{"compound": "chalcopyrite ZnSiSb2", "method": "rev-vdW-DF2", "bulk modulus [GPa]": 49}
{"compound": "W2NbC2", "space_group": "R-3m", "method": "HSE06", "bulk modulus [GPa]": 342}
{"compound": "AlGeO3", "space_group": "P-31m", "method": "PET-MAD-S 1.6 (machine-learned potential)", "bulk modulus [GPa]": 134}
{"compound": "PtGaSi", "space_group": "P4/nmm", "method": "SevenNet-0 (machine-learned potential)", "remark": "doubtful: it relaxed to a cell whose proportions differ from the given one's by over 8%", "bulk modulus [GPa]": 132}
{"compound": "MoW4Ta", "space_group": "P-3m1", "method": "PBEsol", "bulk modulus [GPa]": 298}
{"compound": "Cd2CuAs2O8", "space_group": "P-1", "method": "PBEsol", "bulk modulus [GPa]": 62}
{"compound": "BeSiAs2", "space_group": "Pna21", "method": "HISS", "bulk modulus [GPa]": 89}
{"compound": "La4ZnIn", "space_group": "P4/mmm", "method": "PBEsol", "bulk modulus [GPa]": 36}